Computed values

Task: estimate the DFT (r2SCAN) result for the (010) surface of PtSi29N40 [P1] (remark: may be polar).
Answer: specific surface energy 2.39 J m-2

Task: estimate the r²SCAN+rVV10 result for tetragonal Al2 Si1 Te1 [P-4m2].
Answer: theoretical lowest direct bandgap 1.49 eV

Task: estimate the DFT (r2SCAN) result for the (112) surface of BaAg2Ge2 [I4/mmm].
Answer: specific surface energy 0.68 J m-2

Task: estimate the the study of doping limits (r²SCAN+rVV10, against HSE06's band edges) result for tetragonal MgHg<sub>4</sub>Te<sub>5</sub> (magnesium mercury telluride) [I-4m2].
Answer: n-type dopability limit below the conduction-band minimum (CBM) -0.42 eV, lowest Fermi level attainable by p-type doping, referenced to the VBM -0.13 eV and doping limit (lesser of n-type and p-type) -0.42 eV